Calculated properties

| Formula | Space group | Case | Method | Result |
|---|---|---|---|---|
| orthorhombic Na<sub>3</sub>VSe<sub>4</sub> | Pna2<sub>1</sub> | - | r2SCAN+rVV10 | shear modulus 11 GPa; Young's modulus 29 GPa |
| triclinic Na<sub>8</sub>Ti<sub>8</sub>S<sub>31</sub> | P1 | - | r2SCAN+rVV10 | density 2.63 g/cm³; cohesive energy 4.20 eV/atom |
| rhombohedral KSiF<sub>5</sub>(11-20) surface | R3m | - | r2SCAN meta-GGA | surface energy 0.18 J/m² |
| NiPd2Te2 | Ibam | - | r2SCAN meta-GGA | volume 18.7 Å³ per atom |
| tetragonal LaRuGe | I4/mmm | - | r2SCAN meta-GGA | magnetic moment 0.00 μB per atom |
| rhombohedral LiPO<sub>3</sub>NH<sub>3</sub> | R3 | - | r2SCAN meta-GGA | bulk modulus 30 GPa |
| hexagonal Tl<sub>2</sub>GeO<sub>3</sub> | P6<sub>3</sub>/m | - | r2SCAN meta-GGA | shear modulus 6 GPa; Young's modulus 16 GPa |
| monoclinic NaHf<sub>5</sub>Ti<sub>2</sub>Si<sub>7</sub>Te<sub>7</sub> | Cc | - | r2SCAN meta-GGA | magnetic moment 0.00 μB per atom |
| tetragonal Gd<sub>2</sub>YAl<sub>3</sub>Si<sub>2</sub>O<sub>10</sub>N<sub>2</sub> | I4<sub>1</sub>/a | - | r2SCAN meta-GGA | shear modulus 114 GPa; Young's modulus 286 GPa |
| Ta2MnCo3 | R-3m | (02-21) surface | r2SCAN meta-GGA | work function 4.26 eV |
| hexagonal Ra<sub>2</sub>Ba<sub>2</sub>CuAsS<sub>3</sub>(10-16) surface | P6<sub>3</sub>/mmc | - | r2SCAN meta-GGA | surface energy 0.65 J/m² |
| Ti3B8O6N8 | P3 | - | r2SCAN meta-GGA | formation energy -2.02 eV per atom |
| triclinic KCa<sub>2</sub>La<sub>2</sub>Fe<sub>2</sub>TiSbO<sub>12</sub> | P-1 | - | r2SCAN meta-GGA | volume 13.7 Å³ per atom |
| tetragonal Rb<sub>2</sub>Zr<sub>9</sub>Ru<sub>12</sub>Al<sub>5</sub>Sb<sub>2</sub> | P-4m2 | - | r2SCAN meta-GGA | volume 19.4 Å³ per atom |
| La2MgMoO6 | P21/c | - | r2SCAN+U | density 6.44 g/cm³; energy above competing phases -16 meV/atom |
| tetragonal AlGeSbO<sub>6</sub> | P4<sub>2</sub>nm | - | r2SCAN+rVV10 | electrons' distance to the next band at their edge 2.04 eV; holes' least distance to the next band, among the states near their edge 0.49 eV; hole mass in the lightest direction 1.24 mₑ; hole mass in the heaviest direction 1.78 mₑ; distance from the holes' edge to the other spin's 0.00 eV; holes' distance to the next band at their edge 0.82 eV |
| tetragonal Hf<sub>4</sub>Ti<sub>10</sub>N<sub>15</sub> | P4/n | - | r2SCAN meta-GGA | bulk modulus 255 GPa |
| orthorhombic Sr<sub>5</sub>MoO<sub>8</sub> | Pnnm | - | r2SCAN meta-GGA | shear modulus 43 GPa; Young's modulus 112 GPa |
| monoclinic Na<sub>2</sub>Sr<sub>4</sub>(O<sub>2</sub>)<sub>5</sub>(100) surface | P2<sub>1</sub>/c | - | r2SCAN meta-GGA | ionization energy 3.09 eV |
| TlAg47S24 | Pm | - | r2SCANh | density 6.75 g/cm³; energy above competing phases 12 meV/atom |
| hexagonal LaHf<sub>2</sub>N<sub>3</sub> | P6<sub>3</sub>/mmc | - | r2SCAN meta-GGA | volume 13.6 Å³ per atom |
| tetragonal WMn<sub>4</sub>Sb<sub>4</sub> | I4/m | - | r2SCAN meta-GGA | volume 21.0 Å³ per atom |
| trigonal Ba<sub>3</sub>TiCo<sub>11</sub>As<sub>36</sub> | P-3 | - | r2SCAN meta-GGA | shear modulus 78 GPa; Young's modulus 188 GPa |
| trigonal Ba<sub>5</sub>V<sub>3</sub>O<sub>13</sub> | P-3 | - | r2SCAN+U | density 4.73 g/cm³ |